Simulation summary

compound, symmetry, case, theory, remark, result
monoclinic HfO2, P21/c, "interstitial H next to interstitial N, net spin 1 μB at charge -1 and 0 μB at charge -2, in a metastable form at charge -2", HSE, one charge is never the lowest (negative U); the same atoms are lower as another defect; such values missed their lab check, emission bandwidth at 0 K for electron capture by a center of charge -1 0.61 eV
wurtzite GaN, P63mc, "Sn on Ga's site next to a vacancy of N, net spin 1 μB at charge +1 and 0 μB at charge 0", HSE, such values missed their lab check, free-to-bound emission linewidth at 0 K (hole capture in charge state 0) 0.38 eV
monoclinic ZrO2, P21/c, "Re on Zr's site, net spin 1 μB at charge -4 and 0 μB at charge -5", HISS, one charge is never the lowest (negative U); an unsure charge correction; the host also self-traps holes; such values missed their lab check, free-to-bound emission linewidth at 0 K (hole capture in charge state -5) 0.50 eV
diamond cubic Si, Fd-3m, "interstitial C next to interstitial H, net spin 0 μB at charge +1 and 1 μB at charge 0", DD-r2SCAN, such values missed their lab check, free-to-bound emission linewidth at 0 K (hole capture in charge state 0) 0.14 eV
beta-Si3N4, "P6_3/m, No. 176", "point defect Pt(i), total magnetic moment 0 μB for q = +2 and 1 μB for q = +1", r²SCAN, the spin is unsure; a lower electronic state was found; such values missed their lab check, emission bandwidth at 0 K for electron capture by a center of charge +2 0.62 eV
low quartz (SiO2), -, "point defect Ag(i), N↑ − N↓ equivalent to 1 μB at q = 0 and 0 μB at q = -1, higher-lying local minimum at q = -1", HISS, one charge is never the lowest (negative U); such values missed their lab check, free-to-bound emission linewidth at 0 K (hole capture in charge state -1) 0.65 eV
diamond-cubic Ge, Fd-3m, "vacancy of Ge next to interstitial H, net spin 1 μB at charge 0 and 0 μB at charge -1", HSE, the spin is unsure; such values missed their lab check, emission bandwidth at 0 K for electron capture by a center of charge 0 0.09 eV; free-to-bound emission linewidth at 0 K (hole capture in charge state -1) 0.05 eV
InGaZnO4, P2/m, "N on O's site, with its cations ordered, on the O site with 2 Ga + 2 Zn neighbours at a mean 2.03 Å, net spin 1 μB at charge 0 and 0 μB at charge -1", HSE, such values missed their lab check, free-to-bound emission linewidth at 0 K (hole capture in charge state -1) 0.42 eV